First-principles data

Crystal; Space group; System; Theory; Remark; Result
La0.35Y0.65NbO4; C2/c; random alloy; r²SCAN; -; "mixing energy 9.4 meV/atom; interaction parameter 0.248 eV per shared site; density 5.66 g/cm³; volume above Vegard's law 0.0 %"
BxAl1−xN (x = 0.625); P6_3/mmc, #194; random alloy; r²SCAN+rVV10; The cell didn't keep the structure that is given, since its atoms lie 0.38 Å (rms) from their sites, so its values are those of a distorted form; "mixing energy 257.8 meV/atom; interaction parameter 2.200 eV per shared site; density 2.74 g/cm³; volume above Vegard's law -1.8 %"
SnxW1−xS2 (x = 0.857); P-3m1, #164; random alloy; r²SCAN+rVV10; -; "mixing energy 18.2 meV/atom; interaction parameter 0.446 eV per shared site; net spin moment 0.03 μB/atom; density 4.69 g/cm³; volume above Vegard's law 1.6 %"
BaNixCo1−xO3 (x = 0.5); P6_3/mmc, #194; random alloy; r²SCAN+U; -; "mixing energy 0.3 meV/atom; interaction parameter 0.006 eV per shared site; net spin moment 0.10 μB/atom; density 6.10 g/cm³; volume above Vegard's law 0.5 %"